Au4W in I4/m, No. 87 / PET-OMat-S (machine-learned potential) / volume per atom 17 A^3/atom